DFT results

Task: estimate the DFT-PBEsol result for Al5PAs4 (I-4).
Answer: hole conductivity effective mass (directional harmonic mean) 0.257 m_0, arithmetic mean of the Voigt and Reuss shear moduli 40.59 GPa, Young's modulus (Voigt–Reuss–Hill average) 103.2 GPa, C11 120.8 GPa and C12 47.68 GPa

Task: estimate the DFT-PBEsol result for the (001) Cr1 N3 Ti2 surface (Immm) (8.8 Å film).
Answer: surface formation energy 2.78 J m⁻²

Task: estimate the DFT-PBE result for the (100) Al2 Ru1 surface (I4/mmm) (7.9 Å film).
Answer: mean nearest-neighbor separation 2.579 Å, film thickness t from the outermost nuclear positions 6.299 Å and shortest nearest-neighbor distance 2.506 Å

Task: estimate the rev-vdW-DF2 result for Sn substituting for Zr in Hf2Zr2CN3 (R-3m) (1 in 8).
Answer: near-Fermi-level density of states (DOS, window half-width ≈ 0.4 eV) 0.273 states/eV per atom